First-principles data

* CdZnP$_{4}$ (Pc): r2SCAN meta-GGA calculated E$_{gap}$ 1.64 eV
* Ca$_{2}$PbZrO$_{6}$ (P2$_{1}$/c), (211) facet: r2SCAN meta-GGA surface energy per unit area 1.20 J m⁻²
* Li$_{3}$In$_{3}$SiTe$_{4}$Se$_{4}$ (P-4): r²SCAN+rVV10 theoretical density 4.58 g/cm3, energy above the convex hull of competing phases 13 meV/atom, E$_{coh}$ 3.33 eV per atom
* Hf$_{5}$Sn$_{7}$O$_{24}$ (P2), hydrogen interstitial: a hydrogen-like model (on r²SCAN+rVV10's band mass) (remark: a hydrogen-like estimate) deepest defect level from the nearest band edge (DD-RSH-CAM) 0.03 eV, DD-RSH-CAM donor level of H$_{i}$ below the conduction band minimum 0.03 eV
* BiTi6S13Cl (P3): HSE06+D3 theoretical density 3.90 g/cm3
* ScZr$_{2}$Al (P4/mmm): r2SCAN meta-GGA magnetization M 0.00 μB per atom
* Mg$_{5}$Zn$_{2}$O$_{7}$ (Cmc2$_{1}$), (730) facet: r2SCAN meta-GGA surface energy per unit area 1.42 J m⁻²
* Mg$_{4}$MnO$_{5}$ (I4/m): r²SCAN+U average volume per atom 9.7 A^3/atom
* ZrNF (R-3m), (0001) surface: r²SCAN+rVV10 ionization potential (IP) 6.17 eV
* WMo$_{2}$C$_{2}$O$_{2}$ (R-3m): DFT (PBEsol) theoretical density 9.08 g/cm3, energy above the convex hull of competing phases 19 meV/atom, DOS at E$_{F}$ 0.16 per eV per atom
* Ba$_{2}$Cu$_{5}$Si$_{2}$ (C2/m), (101) facet: r2SCAN meta-GGA surface energy per unit area 0.84 J m⁻²
* Nb$_{3}$Fe$_{3}$Al$_{2}$ (P6$_{3}$/mmc): r2SCAN meta-GGA average energy of a set of vacancies 1.51 eV
* KCa$_{2}$La$_{2}$BiFe$_{2}$TiO$_{12}$ (P-1): r2SCAN meta-GGA (remark: the magnetic order is undecided) magnetization M 0.24 μB per atom
* TlCu$_{6}$Pd$_{25}$S$_{14}$ (Cm): r2SCAN meta-GGA average volume per atom 15.6 A^3/atom
* BeAl$_{2}$SnN$_{4}$ (Pmn2$_{1}$), (100) facet: r2SCAN meta-GGA surface energy per unit area 2.14 J m⁻²
* ZrP2 (Pnma): r2SCAN meta-GGA G 85 GPa, Young's modulus E 210 GPa